DFT results

PET-OMat-S (machine-learned potential) run on Zr2TaVN2 (space group P4mm) finished: formation energy from the elements = -1.2 eV atom⁻¹
r2SCAN run on MgCoPtSi2 (space group Amm2), 2 + 2 superlattice finished: formation energy from the elements = -0.4 eV atom⁻¹
PBEsol run on MnVFeSi (space group F-43m), 1 + 1 superlattice (remark: not the ground state) finished: formation energy from the elements = -0.3 eV atom⁻¹
SG4 run on PbMgSeTe (space group P63mc) finished: formation energy from the elements = -0.6 eV atom⁻¹
rVV10 run on Fe3Pt4Ni (space group I4/mmm) finished: formation energy from the elements = -0.2 eV atom⁻¹
vdW-DF3-opt1 run on WIr2 (space group C2/m) (remark: doubtful: it includes the strain energy of another functional's geometry) finished: formation energy from the elements = -0.2 eV atom⁻¹
PET-OMat-S (machine-learned potential) run on Pt3Mg2In (space group P4/mmm) finished: formation energy from the elements = -0.7 eV atom⁻¹
optB88-vdW run on SrAgBi (space group P63mc) (remark: doubtful: it includes the strain energy of another functional's geometry) finished: formation energy from the elements = -0.7 eV atom⁻¹
r2SCAN run on TiCrAu10 (space group Pmma), 2 + 2 superlattice finished: formation energy from the elements = -0.1 eV atom⁻¹
MACE-MPA-0 (machine-learned potential) run on cubic inverse perovskite Sr3SiO finished: formation energy from the elements = -1.4 eV atom⁻¹
MACE-MPA-0 (machine-learned potential) run on Co6Al5Ge (space group Cmmm) finished: formation energy from the elements = -0.5 eV atom⁻¹
r2SCAN+D3(BJ) run on NbSeSH (space group P3m1), 3 + 3 superlattice finished: formation energy from the elements = -1.0 eV atom⁻¹
PET-OMat-S (machine-learned potential) run on FeCo2Ni2Pt (space group Cm), 2 + 2 superlattice finished: formation energy from the elements = -0.1 eV atom⁻¹
RPA@r2SCAN run on MoCr5 (space group Cmmm) finished: formation energy from the elements = 0.1 eV atom⁻¹
RPA@r2SCAN run on Ag2Pt (space group P-3m1) finished: formation energy from the elements = 0.0 eV atom⁻¹
SevenNet-l3i5 (machine-learned potential) run on La2Lu2Ge2O (space group I4/mmm) finished: formation energy from the elements = -1.5 eV atom⁻¹